DFT results

vdW-DF3-opt2 run on rhombohedral ordered InTe0.5Se0.25S0.25 (space group R3m), aluminum dopant on an indium site (site 1 of 4), 1/16 substitution (remark: doubtful: it includes the strain energy of another functional's geometry) finished: substitution energy E_sub = -0.3 eV